DFT results

DFT-HSE06 run on CuAuAgIn intermetallic (I-4m2, No. 119) finished: density of states N(E) averaged over approximately EF ± 0.2 eV = 0.259 states/eV per atom, average electron speed at the Fermi level = 13.93 10⁵ m/s, isotropic shear modulus μ (Hill approximation) = 23.10 GPa, Young's modulus (Voigt–Reuss–Hill average) = 64.51 GPa, elastic constant C11 = 114.2 GPa, elastic constant C12 = 91.16 GPa
vdW-DF-cx run on tantalum tungsten molybdenum arsenide TaWMo2As4 (Pmm2, No. 25), at the lattice parameters of TaWMo2P4 finished: density of states N(E) averaged over approximately EF ± 0.2 eV = 0.455 states/eV per atom
DFT (LDA) run on HfPtCu4 intermetallic (F-43m, No. 216) finished: density of states N(E) averaged over approximately EF ± 0.2 eV = 0.394 states/eV per atom
DFT-r2SCAN run on VSTe (P3m1) finished: density of states N(E) averaged over approximately EF ± 0.2 eV = 0.632 states/eV per atom, spin polarization ratio near the Fermi energy = 75.25 %, maximum local spin moment = 1.538 μB